{"compound": "NbW2MoS8", "space_group": "P3m1", "system": "+0.8% biaxial strain in the (0001) plane", "method": "PBE+D3(BJ)", "remark": "doubtful", "density of states within about 0.4 eV of the Fermi level [states/eV per atom]": 0.188}
{"compound": "TiP", "space_group": "P63/mmc", "method": "LDA (VWN)", "density of states within about 0.4 eV of the Fermi level [states/eV per atom]": 0.876, "largest spin moment on one atom [μB]": 0.000}
{"compound": "Pt2NiCu9", "space_group": "P4/mmm", "method": "rSCAN", "remark": "doubtful", "density of states within about 0.4 eV of the Fermi level [states/eV per atom]": 0.431}
{"compound": "Co2NiSi6", "space_group": "Fmmm", "method": "PBE+D2", "density of states within about 0.4 eV of the Fermi level [states/eV per atom]": 0.278}